Task: estimate the optB86b-vdW result for a bilayer of BiTeI (Te-Bi-I from the bottom) on BiTeI (I-Bi-Te from the bottom) midway between AcB CaB and AcB AbC stacking (stacking listed bottom to top, anions in uppercase) (remark: not checked against measurements; sensitive to the choice of valence shells).
Answer: energy relative to AcB CaB stacking 30.52 meV per unit cell and interlayer spacing between the facing atomic planes 3.222 Å

Q: What does optB86b-vdW give for a bilayer of BiTeCl (Te-Bi-Cl from the bottom) on BiTeCl (Cl-Bi-Te from the bottom) in AcB BcA stacking (stacking listed bottom to top, anions in uppercase) (remark: not checked against measurements; sensitive to the choice of valence shells)?
A: The energy relative to AcB CaB stacking is 109.90 meV per unit cell and the interlayer spacing between the facing atomic planes is 4.008 Å.

Q: What does HSE06-D3(BJ) on r²SCAN+rVV10 geometries give for a bilayer of BiTeBr (Te-Bi-Br from the bottom) on BiTeBr (Br-Bi-Te from the bottom) in AcB BcA stacking (stacking listed bottom to top, anions in uppercase) (remark: not checked against measurements; sensitive to the layer spacing, which this method didn't relax)?
A: The energy relative to AcB CaB stacking is 186.42 meV per unit cell.